* monoclinic ZrPtSe3Te in Pm: r2SCAN+rVV10 mean distance d_avg of the 6 nearest atoms from the Pt site 2.600 angstrom
* monoclinic strontium calcium platinum oxide SrCaPt2O6 in C2/m: DFT (r2SCAN) mean distance d_avg of the 6 nearest atoms from the Pt site 2.043 angstrom
* NiPtGe2 in P21/m: DFT (r2SCAN) mean distance d_avg of the 6 nearest atoms from the Pt site 2.571 angstrom
* monoclinic Pb3Pt3STe5 in Cm: DFT (r2SCAN) mean distance d_avg of the 6 nearest atoms from the Pt site 2.804 angstrom